Compound, Symmetry, System, Theory, Mean density of states in a window of roughly ±0.4 eV centred on E_F [states/eV per atom]
ZrSnS3Se, Cm, "Br substituting for S (site 4 of 6), 16.7% Br", r²SCAN+D3(BJ), 0.168